Crystal  Symmetry  Theory  Formation enthalpy [eV per atom]
Cu5Al5GeO12  Pm  r2SCAN+U+rVV10  -2.3
RbLi11TaSb3S16  P21  r2SCAN+rVV10  -1.1
Pt2ZnAl  I4/mmm  DFT-r2SCAN  -0.8
Ir5Si4  P-3m1  DFT-r2SCAN  -0.5